{"formula": "Pt2Se3Te", "sg": "P3m1", "case": "at 2 GPa", "xc": "optPBE-vdW", "average volume per atom [Å3/atom]": 21.9}
{"formula": "K2MoO2S2", "sg": "C2/c", "xc": "SevenNet-l3i5 (machine-learned potential)", "average volume per atom [Å3/atom]": 24.9}
{"formula": "rhombohedral Pb4CdSTe4", "sg": "R-3m", "case": "under biaxial strain of -1.6% in the (0001) plane", "xc": "DFT-PBEsol", "average volume per atom [Å3/atom]": 30.0}
{"formula": "BeAg2SiSe4", "sg": "I-4", "xc": "DFT-PBEsol", "average volume per atom [Å3/atom]": 21.7}